amorphous In-Ga oxide (In:Ga = 3:1), In atom (bonded to 5 O and 1 H; to 5 O without the defect; 2.00 Å from the defect) at an O vacancy holding one H (charge +1; as H on metal; the missing O was bonded to 3 In; nearest metals In at 2.2 Å, In at 2.5 Å, In at 2.6 Å, In at 2.8 Å and Ga at 3.0 Å)
functional: DFT-r2SCAN
remark: not checked against measurements; a learned potential made the glass; without the cell's charged background, about 0.2 eV higher per unit of positive charge; with the core hole its sign may differ
initial-state chemical shift of the In 1s binding energy from its mean in the defect-free film: 0.34 eV
In 1s binding energy shift without final-state effects, relative to the same atom in the absence of the defect: -0.03 eV